First-principles data

SnO₂:W (P42/mnm, 2.08% of Sn sites, [W] = 5.7×10²⁰ cm⁻³), periodically doped with neutral impurities, r2SCAN cell parameters from before doping, excluding SOC
functional: LAK on r²SCAN geometries
remark: not checked against measurements
theoretical average majority-spin in-gap impurity band energy relative to the VBM: 1.42 eV
theoretical energy of the in-gap impurity band bottom in the majority-spin channel with respect to the valence band edge: 1.41 eV
theoretical height of the majority-spin in-gap dopant band top above the VB edge: 1.42 eV
in-gap impurity band filling (majority spin): 100 %
degree of localisation on W of the majority-spin impurity band in the gap: 70 %
contribution of the atoms neighboring W to the majority-spin in-gap impurity band: 10 %

3C-SiC (F-43m) with In on 0.926% of the C sites (4.5×10²⁰ cm⁻³), periodic array of neutral dopants, at the undoped r2SCAN lattice, no spin-orbit coupling
functional: LAK on r²SCAN geometries
remark: not checked against measurements
theoretical average majority-spin in-gap impurity band energy relative to the VBM: 1.31 eV
theoretical energy of the in-gap impurity band bottom in the majority-spin channel with respect to the valence band edge: 1.26 eV
theoretical height of the majority-spin in-gap dopant band top above the VB edge: 1.37 eV
in-gap impurity band filling (majority spin): 100 %
degree of localisation on In of the majority-spin impurity band in the gap: 31 %
contribution of the atoms neighboring In to the majority-spin in-gap impurity band: 25 %

SnO2 (P42/mnm) with Bi on 6.25% of the Sn sites (1.7×10²¹ cm⁻³), periodic array of neutral dopants, at the undoped r2SCAN lattice, no spin-orbit coupling
functional: HSE06 on r²SCAN geometries
remark: not checked against measurements
theoretical average majority-spin in-gap impurity band energy relative to the VBM: 1.86 eV
theoretical energy of the in-gap impurity band bottom in the majority-spin channel with respect to the valence band edge: 1.36 eV
theoretical height of the majority-spin in-gap dopant band top above the VB edge: 1.96 eV
in-gap impurity band filling (majority spin): 100 %
degree of localisation on Bi of the majority-spin impurity band in the gap: 33 %
contribution of the atoms neighboring Bi to the majority-spin in-gap impurity band: 48 %

2H-MoSe₂ (P63/mmc) with 6.25% of the Se atoms replaced by Cl (2.0×10²¹ cm⁻³), periodically doped bulk layered solid, neutral dopants, cell held at the pristine r2SCAN+rVV10 size and shape, no spin-orbit interaction
functional: LAK on r²SCAN+rVV10 geometries
remark: not checked against measurements; its carriers are neither clearly free nor bound
theoretical average majority-spin in-gap impurity band energy relative to the VBM: 0.84 eV
theoretical energy of the in-gap impurity band bottom in the majority-spin channel with respect to the valence band edge: 0.49 eV
theoretical height of the majority-spin in-gap dopant band top above the VB edge: 1.26 eV
in-gap impurity band filling (majority spin): 84 %
degree of localisation on Cl of the majority-spin impurity band in the gap: 6 %
contribution of the atoms neighboring Cl to the majority-spin in-gap impurity band: 81 %

beta-Ga₂O₃ (C2/m) containing 3.2×10²¹ cerium atoms per cubic centimeter in place of 8.33% of its gallium atoms, periodic supercell, dopant charge state q = 0, site next to 6 O, undoped r2SCAN cell parameters, SOC not included
functional: HSE06 on r²SCAN geometries
remark: not checked against measurements; the valence band edge is ill-defined
theoretical average majority-spin in-gap impurity band energy relative to the VBM: 3.63 eV
theoretical energy of the in-gap impurity band bottom in the majority-spin channel with respect to the valence band edge: 3.62 eV
theoretical height of the majority-spin in-gap dopant band top above the VB edge: 3.64 eV
in-gap impurity band filling (majority spin): 100 %
degree of localisation on Ce of the majority-spin impurity band in the gap: 98 %
contribution of the atoms neighboring Ce to the majority-spin in-gap impurity band: 1 %